Computed values

With DFT-PBEsol, we obtain for ordered Ba₀.₅Sr₀.₅O₂ (space group Cmmm) a mixing energy relative to BaO₂ and SrO₂ in the I4/mmm structure of 28.52 meV atom⁻¹.